Relaxed structures from a DFT study of Ni(CH2CHCH)Cp adsorbed on Ni/Si-terminated NiSi(010) (axes b < a < c)

They can include metastable forms and reference structures, such as a clean host or a free molecule. Learned potentials proposed many of the starting structures, and made any amorphous part.

A slab (C8H9Ni41Si40), relaxed in rev-vdW-DF2 with the first 32 atoms held:
98
Lattice="11.2008 0 0 -5.6004 10.3126 0 0 0 25" pbc="T T F"
Ni 1.742 0.04 6
Ni 7.342 0.04 6
Si -0.473 0.931 6
Si 5.128 0.931 6
Ni 1.058 2.618 6
Ni 6.659 2.618 6
Si 3.273 3.509 6
Si 8.873 3.509 6
Ni 1.742 5.196 6
Ni 7.343 5.196 6
Si -0.473 6.087 6
Si 5.128 6.087 6
Ni 1.058 7.774 6
Ni 6.659 7.774 6
Si -2.328 8.666 6
Si 3.273 8.666 6
Si 2.328 1.647 7.682
Si 7.928 1.647 7.682
Ni -1.058 2.538 7.682
Ni 4.542 2.538 7.682
Si 0.473 4.225 7.682
Si 6.073 4.225 7.682
Ni -1.742 5.117 7.682
Ni 3.858 5.117 7.682
Si -3.273 6.803 7.682
Si 2.328 6.803 7.682
Ni -1.058 7.695 7.682
Ni 4.542 7.695 7.682
Si 0.473 9.382 7.682
Si 6.073 9.382 7.682
Ni -1.742 10.273 7.682
Ni 3.858 10.273 7.682
Si -0.376 0.918 9.267
Ni 6.609 2.62 9.334
Si 8.799 3.555 9.275
Si 3.221 8.63 9.307
Ni 1.795 0.039 9.366
Ni 7.299 0.028 9.381
Si 5.098 0.901 9.387
Ni 1.092 2.634 9.358
Si 3.273 3.516 9.357
Ni 1.754 5.223 9.391
Ni 7.328 5.238 9.361
Si -0.487 6.134 9.353
Si 5.128 6.082 9.355
Ni 1.041 7.787 9.351
Ni 6.687 7.803 9.395
Si -2.288 8.669 9.394
Ni -1.086 2.544 10.782
Ni 3.857 10.272 10.81
Si 7.98 1.662 10.922
Ni 4.564 7.707 10.944
Ni 4.499 2.513 11.05
Si 6.021 4.207 11.01
Si 0.4 4.254 10.959
Ni -1.733 5.144 11.016
Si 2.386 6.841 11.049
Si 2.289 1.575 11.099
Ni 3.878 5.092 11.089
Si -3.276 6.812 11.081
Ni -1.091 7.676 11.137
Si 0.52 9.278 11.124
Si -5.152 9.487 11.068
Ni -1.7 10.263 11.162
Ni 0.839 2.669 12.448
Ni 7.47 0.106 12.493
Ni 6.822 2.697 12.47
Ni 1.738 5.191 12.454
Ni 7.364 5.163 12.508
Ni 6.538 7.837 12.542
Si 10.473 0.973 12.619
Si 8.955 3.443 12.606
Si 3.382 8.703 12.624
Si 5.314 1.099 12.714
Si 3.081 3.379 12.707
Si -0.366 6.028 12.712
Si 5.24 6.014 12.671
Si -2.65 8.756 12.687
Ni 1.255 7.768 12.792
Ni 1.493 0.208 12.857
Ni -0.625 9.198 13.34
C 4.515 1.376 14.444
C 3.334 2.368 14.382
C 2.116 1.477 14.555
C -0.879 6.089 14.552
C 0.416 8.261 14.639
H -1.892 6.52 14.65
C 2.48 0.137 14.759
C -1.629 10.293 14.773
H 1.177 1.892 14.928
H -0.868 5.09 15.008
H 5.315 1.69 15.132
C 0.186 6.987 15.09
H 3.368 3.11 15.202
H 1.109 8.877 15.229
H -3.764 9.736 15.279
H -1.283 9.858 15.719
H 0.829 6.586 15.886

A slab (C8H9Ni41Si40), relaxed in rev-vdW-DF2 with the first 32 atoms held:
98
Lattice="11.2008 0 0 -5.6004 10.3126 0 0 0 25" pbc="T T F"
Ni 1.742 0.04 6
Ni 7.342 0.04 6
Si -0.473 0.931 6
Si 5.128 0.931 6
Ni 1.058 2.618 6
Ni 6.659 2.618 6
Si 3.273 3.509 6
Si 8.873 3.509 6
Ni 1.742 5.196 6
Ni 7.343 5.196 6
Si -0.473 6.087 6
Si 5.128 6.087 6
Ni 1.058 7.774 6
Ni 6.659 7.774 6
Si -2.328 8.666 6
Si 3.273 8.666 6
Si 2.328 1.647 7.682
Si 7.928 1.647 7.682
Ni -1.058 2.538 7.682
Ni 4.542 2.538 7.682
Si 0.473 4.225 7.682
Si 6.073 4.225 7.682
Ni -1.742 5.117 7.682
Ni 3.858 5.117 7.682
Si -3.273 6.803 7.682
Si 2.328 6.803 7.682
Ni -1.058 7.695 7.682
Ni 4.542 7.695 7.682
Si 0.473 9.382 7.682
Si 6.073 9.382 7.682
Ni -1.742 10.273 7.682
Ni 3.858 10.273 7.682
Ni 7.376 0.038 9.334
Ni 1.741 0.054 9.339
Si 5.173 0.945 9.323
Si -0.458 0.952 9.346
Si 3.252 3.538 9.343
Ni 1.065 7.774 9.332
Si -2.368 8.659 9.301
Ni 1.058 2.639 9.389
Ni 6.678 2.644 9.408
Si 8.882 3.527 9.361
Ni 1.732 5.211 9.377
Ni 7.331 5.205 9.376
Si -0.478 6.068 9.358
Si 5.098 6.106 9.373
Ni 6.637 7.779 9.354
Si 3.294 8.65 9.374
Ni -1.063 7.7 10.932
Ni -1.726 10.244 10.916
Si 2.394 1.644 11.028
Si 8 1.625 11.025
Ni 4.5 2.538 10.97
Si 0.417 4.236 11.043
Si 5.973 4.279 11.021
Si -3.234 6.823 11.007
Si 2.331 6.828 11.048
Si 0.462 9.369 10.971
Si 6.082 9.357 11.028
Ni 3.904 10.27 11.02
Ni -1.07 2.534 11.067
Ni -1.75 5.105 11.096
Ni 3.858 5.146 11.096
Ni 4.522 7.69 11.123
Ni 6.584 2.62 12.383
Ni 1.825 0.031 12.533
Ni 7.307 0.07 12.527
Ni 1.137 2.675 12.505
Ni 1.682 5.258 12.528
Ni 7.284 5.276 12.514
Ni 6.725 7.815 12.549
Si -0.272 0.92 12.594
Si 5.17 0.866 12.565
Ni 1.036 7.852 12.565
Si 8.699 3.494 12.706
Si 3.274 3.575 12.735
Si -0.431 6.146 12.661
Si -2.304 8.605 12.685
Si 3.183 8.706 12.675
Si 5.152 6.131 12.847
Ni 6.162 4.118 14.317
C 4.164 3.535 14.401
H 3.276 6.401 14.507
C 9.108 3.521 14.604
C 4.333 6.067 14.605
H -1.028 3.781 14.743
H 4.079 2.585 14.948
H 9.117 1.297 15.093
C 8.117 4.555 15.095
H -2.845 5.62 15.091
C 4.439 4.679 15.173
H 4.849 6.798 15.248
C 8.656 2.271 15.261
C 7.565 2.511 16.047
C 7.233 3.929 16.014
H 4.467 4.588 16.266
H 7.017 1.76 16.615
H 6.68 4.44 16.803
